Calculated properties

According to HSE, the Nb4Mo3Cr(110) surface [No. 123] (9.0 Å thick) (remark: doubtful: it includes the strain energy of another functional's geometry) has a surface energy of 2.80 J/m².
According to LDA+SOC, Co3Pd [I4/mmm] has a net magnetic moment of 1.34 μB per atom.
According to r2SCAN+rVV10, the Ni3Sb2As2(010) surface [No. 14] (12.7 Å thick) has a surface energy of 1.07 J/m².
According to MACE-MPA-0 (machine-learned potential), a neutral Pd vacancy (site 1 of 4) in Nb2VPd9 [P4/mmm] (24-atom cell, from the pure elements) has a formation energy of 2.07 eV.
At the HISS level, Mg6Pd2Zn [P-3m1] shows a density of states within about 0.4 eV of the Fermi level of 0.246 states/eV per atom.
According to LDA, a neutral native Ti interstitial in zinc fluorotitanate [No. 225] (32-site supercell) has a net spin moment of the cell of 4 μB and a largest spin moment on one atom of 1.465 μB.
At the r²SCAN level, the Sc5Ag4Zn(101) surface [No. 123] (9.9 Å thick) shows a computed band gap of 0.00 eV.
At the GGA-PBEsol level, the Sr2Pt2In(100) surface [No. 15] (19.9 Å thick) shows a surface energy of 0.91 J/m².
At the HISS level, a neutral Al monovacancy in Pt3AgCu2Al2 [No. 47] (32-site supercell) shows a density of states within about 0.4 eV of the Fermi level of 0.198 states/eV per atom.
According to SCAN, the α-dimagnesium tricarbide(001) surface (9.3 Å thick) (remark: doubtful: it includes the strain energy of another functional's geometry) has a surface energy of 1.16 J/m².
At the PET-MAD-S 1.6 (machine-learned potential) level, Au4LiPd2 [No. 71] shows a transverse speed of sound in a polycrystal of 1.400 km/s and an elastic Debye temperature of 185.9 K.
According to r2SCAN+rVV10, a Ge-for-Ga substitution (next to 1 Ga and 3 Se) in InGa3Se2S2 [No. 164] (1 of 18 replaced) has a substitution energy of 1.99 eV.
According to MACE-MPA-0 (machine-learned potential), KAgRuCl6 [No. 149] has an elastic constant C44 of 4.26 GPa and a Poisson's ratio (Hill average) of 0.354.
According to r²SCAN, a Cr-for-Pd substitution (site 1 of 2) in Pd3NiSe4 [No. 84] (1 of 12 replaced) has a substitution energy of -0.26 eV.
According to BEEF-vdW, the Pd6ZnIn5(010) surface [No. 12] (6.8 Å thick) (remark: doubtful: the k-mesh, or the interpolation on it, may be too coarse) has a density of states within about 0.2 eV of the Fermi level of 0.385 states/eV per atom.
According to BEEF-vdW, ScHfMo4 [No. 216] has a density of states within about 0.4 eV of the Fermi level of 0.854 states/eV per atom.
According to HSE, Ge substituting for Ga in YCu3Ga2 [P63/mmc] (1 in 12) has a substitution energy of -0.18 eV.
According to r2SCAN+SOC, a neutral Sn vacancy (next to 2 Ca, 2 Mg and 8 Sn) in CaMgSn6 [P4/mmm] (32-atom cell) has a density of states within about 0.4 eV of the Fermi level of 0.445 states/eV per atom.
At the r²SCAN level, Y2PtCu4Ga3 [No. 115] shows a lattice constant a of 4.019 Å and a lattice constant c of 10.41 Å.
According to r²SCAN, a neutral Sr monovacancy in Sr2TlSbO6 [No. 148] (30-site supercell) has a mean outward shift of the defect site's first shell of neighbours of 0.078 Å and a largest shift of a host atom of 0.207 Å.
According to HSE, a neutral Au antisite on the Sn site in SrAu4Sn [No. 216] (24 atoms per supercell, pure elements as reference) (remark: doubtful: it includes the strain energy of another functional's geometry) has a formation energy of 0.32 eV.
According to r²SCAN, the Mg3RhPt2In3(10-10) surface [No. 189] (13.3 Å thick) has a work function of 4.12 eV.
According to HSE, the InGaPAs(010) surface [No. 25] (6.1 Å thick) has a computed smallest direct gap of 1.412 eV.
According to r²SCAN, a Pb-for-Al substitution (site 1 of 2) in WPt12Al3 [No. 123] (1 of 6 replaced) has a lattice constant a of 3.940 Å, a lattice constant c of 15.73 Å, a mean distance from the doped site to its 12 nearest neighbours of 2.846 Å and a change in volume per atom of 2.108 %.